DFT results

Task: estimate the LDA result for PbTl2F2I4 in I4/mmm.
Answer: calculated smallest direct gap 0.283 eV

Q: What does SCAN give for Fr2SnH6 in P-3m1?
A: The volume is 19.0 Å³/atom.

Task: estimate the PBEsol+DMFT result for TaCo2Al in Fm-3m (+1% biaxial strain in the (001) plane, other dimensions held).
Answer: largest lasting moment of a d shell in the paramagnet 0.514 μB, largest instantaneous moment of a d shell 1.464 μB and mass enhancement of the quasiparticles 1.931

Q: What does PBEsol give for NiTi2ZrSi4 in Pm?
A: The shortest distance from Si to its first shell of neighbours is 2.234 Å and the longest distance from Si to its first shell of neighbours is 2.763 Å.

Q: What does MACE-MPA-0 (machine-learned potential) give for In2BiTe in R-3m?
A: The elastic constant C44 is 22.53 GPa, the Poisson's ratio (Hill average) is 0.347, the longitudinal speed of sound in a polycrystal is 2.744 km/s, the transverse speed of sound in a polycrystal is 1.327 km/s and the elastic Debye temperature is 141.3 K.

Task: estimate the rVV10 result for C6HCl2N3O6 in C2.
Answer: shear modulus (Hill average) 7.27 GPa, Young's modulus (Hill average) 18.95 GPa and Poisson's ratio (Hill average) 0.304

Q: What does HSE06 give for Ca2HfNbSe6 in P4/mmm (on the lattice of Sr2HfNbSe6)?
A: The calculated band gap is 0.00 eV.

Task: estimate the MVS result for manganese disulfide in P-3m1 (ε_biax = +3.6% in the (0001) plane, all other strains zero).
Answer: magnetic moment 1.00 μB/atom

Task: estimate the rVV10 result for C32H34N2O2S2 in P-1 (remark: doubtful: the cell isn't fully relaxed; without LO-TO splitting).
Answer: highest zone-center phonon 3133 cm-1

Q: What does HSE06+D3 give for C6H16B2Cl4N2 in P-1 (+1.5% biaxial strain parallel to (001))?
A: The longest distance from C to its first shell of neighbours is 1.091 Å.

Task: estimate the rSCAN result for FeBaSO6 in P312.
Answer: largest spin moment on one atom 1.794 μB

Task: estimate the HSE06+D3(BJ) result for TeSe2 in P21.
Answer: calculated band gap 1.40 eV